{"formula": "monoclinic ZrO₂", "case": "aluminum-hydrogen pair (Al_Zr–Hᵢ), charge +1, spin 1/2, about C1 symmetry, nucleus: Zr with 7 O at 2.02 to 2.33 Å, 2.14 Å from the atom with the most spin", "xc": "PBEsol on HSE06 geometries", "remark": "a lower, rearranged state exists", "CQ(⁹¹Zr) [MHz]": -28.0, "Voronoi spin population of the atom [electrons]": -0.011}